## A-Nd2O3
r2SCAN meta-GGA results
distance to the next valence band: 0.22 eV

## VW14Mo (space group Cmmm)
r2SCAN meta-GGA results
volume: 15.7 Å³ per atom

## Ag6AlSb (space group #123)
r2SCAN meta-GGA results
reflectance (450 nm): 59 %
reflectance (550 nm): 64 %
reflectance (633 nm): 71 %
reflectance (650 nm): 73 %

## FrHS2O6F2 (space group C2/c)
r2SCAN meta-GGA results
distance to the next valence band: 0.00 eV